Ti₃MoS₄Se₂Te₂ (Cm, no. 8) / vdW-DF (remark: doubtful: it includes the strain energy of another functional's geometry) / energy relative to the composition-weighted average of Mo₂S₂SeTe and Ti₂S₂SeTe in their Pm forms: 32.57 meV per atom